Computed values

Mg3Zr2O7 (Cmcm); DFT-r2SCAN; magnetic moment per atom: 0.0 μ_B/atom
Hf3Nb2Ga3 (P63/mcm); DFT-r2SCAN; magnetic moment per atom: 0.0 μ_B/atom
SrReO₄ (P2₁/c); DFT-r2SCAN; magnetic moment per atom: 0.0 μ_B/atom
chalcopyrite copper aluminum disulfide; r²SCAN+rVV10; magnetic moment per atom: 0.0 μ_B/atom
HfCoSi₃ (Cmmm); DFT-r2SCAN; magnetic moment per atom: 0.0 μ_B/atom
Cs₂Ni₃S₄ (Fmmm); DFT-r2SCAN; magnetic moment per atom: 0.0 μ_B/atom
MnFe2Al3 (Pmmm); DFT-r2SCAN; magnetic moment per atom: 0.0 μ_B/atom
Ba₈Mn₈O₂₃ (Cm); r²SCAN+U; magnetic moment per atom: 0.0 μ_B/atom
Ti₃AsN (Cmcm); DFT-r2SCAN; magnetic moment per atom: 0.0 μ_B/atom
Mg₃MnS₄ (P4̄3m); DFT-HSE06; magnetic moment per atom: 0.0 μ_B/atom
CsLiSO3·2H2O (Cm); r²SCAN+rVV10; magnetic moment per atom: 0.0 μ_B/atom
Ca₆FeRh₃O₁₂ (R32); r²SCAN+U; magnetic moment per atom: 0.0 μ_B/atom
CsCOF3 (P21/c); DFT-r2SCAN; magnetic moment per atom: 0.0 μ_B/atom
Ti₄GaC₃ MAX phase; DFT-r2SCAN; magnetic moment per atom: 0.0 μ_B/atom
Zr₅AlSn₃ (P6₃/mcm); DFT-r2SCAN; magnetic moment per atom: 0.0 μ_B/atom
Ca3MgSi2O8 (P21/c); DFT-r2SCAN; magnetic moment per atom: 0.0 μ_B/atom
Mn₃Co₈Si₅ (Pm3̄m); DFT-r2SCAN; magnetic moment per atom: 1.1 μ_B/atom
La2MgSnO6 (P21/c); DFT-HSE06; magnetic moment per atom: 0.0 μ_B/atom
TlPbSe₂ (Pmmn); r²SCAN+rVV10; magnetic moment per atom: 0.0 μ_B/atom
InAlSb2 (P-4m2); r²SCAN+rVV10; magnetic moment per atom: 0.0 μ_B/atom
VFe (Pm-3m); DFT-r2SCAN; magnetic moment per atom: 0.4 μ_B/atom; vs measured: saturation moment per atom = 0.49 μB (CuZn type, 0 K, ordered state)
Tm₃Mn₃Ga₂Si (P6̄2m); DFT-r2SCAN (remark: 4f moments left out); magnetic moment per atom: 0.0 μ_B/atom
ZnAl4As4Se (Pmn21); DFT-r2SCAN; magnetic moment per atom: 0.0 μ_B/atom
BaSrAuN (Cmcm); DFT-r2SCAN; magnetic moment per atom: 0.0 μ_B/atom
MnCu₅ (C2/m); DFT-r2SCAN; magnetic moment per atom: 0.7 μ_B/atom
Mn₂RuSi (F4̄3m); DFT-r2SCAN; magnetic moment per atom: 0.0 μ_B/atom
CoNb₃S₆ (P6₃22); DFT-r2SCAN; magnetic moment per atom: 0.0 μ_B/atom
KBaI₃ (R3c); r²SCAN+rVV10; magnetic moment per atom: 0.0 μ_B/atom
VMo₂O₆ (P4₂/mnm); DFT-HSE06; magnetic moment per atom: 0.0 μ_B/atom
Mg₄VO₅ (I4/mmm); r²SCAN+U; magnetic moment per atom: 0.0 μ_B/atom
Li2AgF3 (P-3m1); r²SCAN+rVV10; magnetic moment per atom: 0.0 μ_B/atom
ZrTa₂B₆ (P6/mmm); DFT-r2SCAN; magnetic moment per atom: 0.0 μ_B/atom